formula & space group & case & method & ¹⁷O HFC principal value A$_{ii}$ (lowest in magnitude) [MHz] & ¹⁷O HFC principal value A$_{ii}$ (second largest in magnitude) [MHz] & principal component of A(¹⁷O) with the largest absolute value [MHz] & core spin-polarisation contribution to A$_{iso}$(¹⁷O) [MHz] \\
\hline
alpha-quartz SiO$_{2}$ & P3$_{2}$21 & Fe atom occupying a Si lattice site, charge 0, spin 2, about C2 symmetry, nucleus: O with 2 Si at 1.61 Å, 3.97 Å from the atom with the most spin, mean of 2 alike & HSE06 & -0.17 & -0.31 & -0.95 & 0.01 \\
m-HfO$_{2}$ & - & C atom occupying an O lattice site, charge +3, spin 1/2, on the O site with 3 Hf at a mean 2.08 Å, about C1 symmetry, nucleus: O with 1 C at 1.40 Å and 3 Hf at 2.19 to 2.60 Å, 1.4 Å from the atom with the most spin & HSE06 & 3.47 & 6.65 & -41.7 & 11.3 \\